Calculated properties

BaCu2In in R-3m, #166, Cd_In center, on 1 of 8 sublattice sites by DFT-PBEsol -> electronic DOS in a window of about ±0.4 eV centered on the Fermi energy 0.550 states/eV per atom